First-principles data

The reaction [C4H9S]* + Mo(C6H6)2 → [C4H9S]Mo(C6H6)* + C6H6 at a full inhibitor layer of butanethiol (bound by BuSH → C4H9S* + ½ H2; 6.1 per nm²), less one molecule per cell, on bare W(110) (1.48 nm² cell, gas at 10 Pa) was studied in transition-state theory on optB88-vdW//r2SCAN+rVV10 (remark: not checked against measurements; a spectator ligand has slipped on or left its metal; a structure isn't fully relaxed; from a constrained structure, not a true saddle; the reference layer relaxed to a lower form; the separated products may be too high; the top is only an upper limit; the top may be a constrained point on the way into the layer; with estimated vibrations), where its log10 of net reaction events per site per second at 150 °C, disregarding competing reactions equals -38.4, its log10 of net reaction events per site per second at 250 °C, disregarding competing reactions equals -31.2 and its log10 of net reaction events per site per second at 350 °C, disregarding competing reactions equals -26.2. The reaction O-[C3H9Si]* + Ru(EtCp)2 → O-Ru(EtCp)* + [C3H9Si]EtCp (Ru(EtCp)2 = bis(ethylcyclopentadienyl)ruthenium) at a full inhibitor layer of (dimethylamino)trimethylsilane (bound by SiMe3(NMe2) + H* → SiC3H9* + C2H7N; 3.1 per nm²), less one molecule per cell, on surface-hydroxylated (-111)-oriented monoclinic HfO2 carrying 2.3 terminally bound and 2.3 bridged OH per nm² (at a gas pressure of 10 Pa, in a 1.31 nm² simulation cell) was studied in transition-state theory on optB88-vdW//r2SCAN+rVV10 (remark: not checked against measurements; from a constrained structure, not a true saddle; the final products' energy is unknown; the reference layer relaxed to a lower form; with estimated vibrations), where its log10 of net reaction events per site per second at 150 °C, disregarding competing reactions equals -43.4, its log10 of net reaction events per site per second at 250 °C, disregarding competing reactions equals -35.3 and its log10 of net reaction events per site per second at 350 °C, disregarding competing reactions equals -29.8. The reaction [C6H5O3P]H* + MoO2Cl2 → [C6H5O3P]MoO2Cl* + HCl at a full inhibitor layer of phenylphosphonic acid (bound by PhPO3H2 + OH* → PC6H6O3* + H2O; 3.4 per nm²) on amorphous SiO2 with 4.1 OH per nm² (1.45 nm² cell, gas at 10 Pa) was studied in transition-state theory on rev-vdW-DF2//r2SCAN+rVV10 (remark: not checked against measurements; one patch of a glass that a learned potential made; the slab has a lower form; with estimated vibrations), where its log10 of net reaction events per site per second at 250 °C, disregarding competing reactions equals -3.7, its log10 of net reaction events per site per second at 400 °C, disregarding competing reactions equals -3.0 and its log10 of net reaction events per site per second at 550 °C, disregarding competing reactions equals -2.6.